With DFT-r2SCAN, we obtain for Ca$_{2}$Rh$_{3}$Si (R-3m) an intensity reflection coefficient at 450 nm of 57 %, an intensity reflection coefficient at 550 nm of 61 %, an intensity reflection coefficient at 633 nm of 59 % and an intensity reflection coefficient at 650 nm of 58 %.